First-principles data

Compound; Method; Remark; Dissociation energy at 0 K [eV]
gas-phase dissociation Ti(NHtBu)(OMe)3⁺ → Ti(NHtBu)(OMe)2 + OCH3⁺ (rearranged); ωB97M-V//ωB97X-D3(BJ); not checked against measurements; 3.71